At the BEEF-vdW on rev-vdW-DF2 geometries level, an ordered monolayer of the phosphonic acid C6H6F9O3P (R-PO(OH)2 → RPO3H* + ½ H2, R = 1H,1H,2H,2H-perfluorohexyl) on bare Ir(111) (3.14 molecules per nm², 2 per cell) (remark: not checked against measurements) shows a work function of the surface without the monolayer of 5.72 eV. According to optB88-vdW on rev-vdW-DF2 geometries, an ordered monolayer of the amine C4H11N (R-NH2 → RNH2*, R = butyl) on bare Al(111) (3.63 molecules per nm², 1 per cell) (remark: not checked against measurements; noisy by about 0.05 eV) has a work function of the surface without the monolayer of 4.22 eV. At the optB88-vdW on rev-vdW-DF2 geometries level, an ordered monolayer of the amine C8H19N (R-NH2 → RNH2*, R = octyl) on unmodified RuO₂ (110) surface (surface density 3.4 molecules per nm², 2 in each cell) (remark: not checked against measurements; r2SCAN+rVV10's magnetism here may be an artefact; noisy by about 0.05 eV) shows a work function of the surface without the monolayer of 5.75 eV.